Computed values

crystal, symmetry, case, functional, remark, enthalpy of formation [eV atom⁻¹]
cubic lutetium pyrosilicate (Lu2Si2O7), Fd-3m, -, MACE-MPA-0 (machine-learned potential), -, -3.31
hexagonal BaCdOTe, P63mc, -, HSE06, doubtful: it includes the strain energy of another functional's geometry, -1.67
trigonal TlBiCl6, P312, -, rVV10, -, -0.99
tetragonal InSn3, I4/mmm, -, PBEsol, -, -0.01
rhombohedral LaNiZnAl, R3m, -, PET-OMat-S (machine-learned potential), -, -0.43
SnPtS2Se2, C2, -, r²SCAN, doubtful: it includes the strain energy of another functional's geometry, -0.17
tetragonal LaYH4, P4/nmm, "(2,2) superlattice", PBEsol, -, -0.72
cubic MgZrPdAl, F-43m, -, OFR2, -, -0.48